Al12MoWTa2 (Pmmm), +1.5% shear deformation between [001] and [010] / DFT (LDA) (remark: doubtful) / D(E) averaged from about 0.4 eV below to about 0.4 eV above EF: 0.375 states/eV per atom
Co2Ge (Pnma) / DFT-PBE / D(E) averaged from about 0.4 eV below to about 0.4 eV above EF: 1.011 states/eV per atom / near-EF spin polarization: -17.55 % / max. atomic spin moment ms: 0.582 Bohr magnetons
Ba4BiAs (Cmcm) / WC / D(E) averaged from about 0.4 eV below to about 0.4 eV above EF: 0.557 states/eV per atom
filled skutterudite Ru4LaP12, under uniaxial strain of +1% in the [001] direction / r²SCAN+D3(BJ)-ATM / D(E) averaged from about 0.4 eV below to about 0.4 eV above EF: 0.202 states/eV per atom / E(ε) − E(0): 1.309 meV atom⁻¹ / uniaxial tensile stress (negative in compression): 2.695 GPa
CoMnSc12Te4 (P-62m), under 6 GPa / DFT-PBEsol / D(E) averaged from about 0.4 eV below to about 0.4 eV above EF: 0.973 states/eV per atom
TiW2HfSi4 (Pm) / rSCAN / D(E) averaged from about 0.4 eV below to about 0.4 eV above EF: 0.530 states/eV per atom
Pd3Ta (Fmmm), at the lattice parameters of VPd3 / DFT-r2SCAN / D(E) averaged from about 0.4 eV below to about 0.4 eV above EF: 0.349 states/eV per atom
AuSb2GaTe5 (P-3m1), P-3m1 order with 0% unlike pairs / rVV10 / D(E) averaged from about 0.4 eV below to about 0.4 eV above EF: 0.483 states/eV per atom / energy relative to the ordered P3m1 structure: 3.877 meV atom⁻¹